Simulation summary

GGA-PBEsol run on C2N3Zr5(1 0 0) surface (C2/m), 7.3 Å thick film finished: work function = 2.71 eV